{"formula": "amorphous InGaZnO4 (cooled at 270 K/ps)", "case": "In atom (bonded to 5 O; to 6 O without the defect; 2.50 Å from the defect) at an O vacancy (charge +2; the missing O was bonded to 3 In; nearest metals In at 2.3 Å, In at 2.5 Å, In at 2.7 Å, In at 3.2 Å and Ga at 3.5 Å)", "xc": "LAK on r²SCAN geometries", "remark": "such values missed their lab check, which had only other elements; a learned potential made the glass", "¹¹⁵In quadrupolar coupling constant C_Q [MHz]": -252}
{"formula": "amorphous In2O3", "case": "In atom (bonded to 6 O; 2.67 Å from the defect) at interstitial H (charge -1; as a hydroxyl; nearest metals In at 2.6 Å, In at 2.7 Å, In at 3.0 Å, In at 3.1 Å and In at 3.2 Å)", "xc": "HSE06 on r²SCAN geometries", "remark": "such values missed their lab check, which had only other elements; a learned potential made the glass; it may ionize in a larger cell; metals trap two of the electrons, and in HSE06 such forms are almost never as stable as charge +1; includes a lasting rearrangement of the glass", "¹¹⁵In quadrupolar coupling constant C_Q [MHz]": -158}
{"formula": "a-InGaZnO (In:Ga:Zn = 3:1:1)", "case": "In atom (with a share of the trapped electrons; neighbours O at 2.10, 2.25, 2.28 and 2.29 Å; nearest metal In at 2.78 Å; 4.9 Å from the defect) at interstitial H (charge -1; as a hydroxyl; nearest metals Zn at 2.5 Å, Ga at 2.5 Å, Zn at 2.5 Å, In at 2.6 Å and In at 2.8 Å)", "xc": "LAK on r²SCAN geometries", "remark": "such values missed their lab check, which had only other elements; a learned potential made the glass; it may ionize in a larger cell; metals trap two of the electrons, and in HSE06 such forms are almost never as stable as charge +1; includes a lasting rearrangement of the glass", "¹¹⁵In quadrupolar coupling constant C_Q [MHz]": -223, "η_Q": 0.58}
{"formula": "a-InGaZnO (In:Ga:Zn = 2:1:1)", "case": "In atom (bonded to 5 O; 3.48 Å from the defect) at an O vacancy (charge +2; the missing O was bonded to 3 In; nearest metals In at 2.2 Å, In at 2.5 Å, Ga at 2.7 Å, Zn at 2.7 Å and Zn at 2.8 Å)", "xc": "r²SCAN", "remark": "such values missed their lab check, which had only other elements; a learned potential made the glass; includes a lasting rearrangement of the glass", "¹¹⁵In quadrupolar coupling constant C_Q [MHz]": -61, "η_Q": 0.36}